Computed values

InGaZnO₄ in a low-density amorphous state at 5.53 g/cm³, In atom (bonded to 6 O; to 5 O without the defect; 3.63 Å from the defect) at an O vacancy (charge 0; the missing O was bonded to 1 In, 2 Ga and 1 Zn; nearest metals Ga at 1.7 Å, Zn at 1.8 Å, In at 2.4 Å, Ga at 2.5 Å and Ga at 3.4 Å) / DFT-r2SCAN (remark: not checked against measurements; a learned potential made the glass; with the core hole its sign may differ) / initial-state In 1s binding-energy shift (relative to its element's mean in the defect-free film): -0.17 eV / initial-state In 1s binding-energy shift (relative to the same atom without the defect): -0.04 eV